DFT results

Formula; Case; Functional; Remark; Result
reaction Rh(EtCp)(cod)* → Rh(cyclo[C(CHCH3)CHCHCHCH])(cod)* + H* on Rh(111) precovered with 1.3 (EtCp) per nm²; 1.57 nm² cell, cod: 1,5-cyclooctadiene; RPBE//rev-vdW-DF2; -; ΔETS relative to the clean surface (gas-phase reference for both) 0.68 eV
pre-reactive complex for gas-phase ligand exchange between NbF₅ and SiH(CH₃)₃ to form NbHF₄ and SiF(CH₃)₃; multiplicity: singlet; PW6B95-D3(BJ)//ωB97X-D3(BJ); not checked against measurements; enthalpy relative to the separated reactants at 298 K -38.7 kJ mol⁻¹
gas-phase dissociation 1-C4F8⁺ → C2F5 + C2F3⁺; parent molecule: octafluoro-1-butene; ωB97M-V//ωB97X-D3(BJ); "not checked against measurements; a ground state's spin is unsure"; D(0 K) 4.28 eV
clean (111) surface of platinum; one impact of a neutral 6.8 eV Xe atom, incident axis tilted 45° from the surface normal, two top-layer Pt atoms 1.72 and 1.99 Å off axis, slab T = 0 K, depth from the top host atom (+ below, − above); r²SCAN molecular dynamics; one trajectory, not a mean; "distance from the projectile to the nearest atom at 135.2 fs 2.57 Å; distance from the projectile to the nearest atom at 187.8 fs 2.67 Å; distance from the projectile to the nearest atom at 237.7 fs 3.37 Å; distance from the projectile to the nearest atom at 287.2 fs 3.95 Å; distance from the projectile to the nearest atom at 336.8 fs 4.47 Å"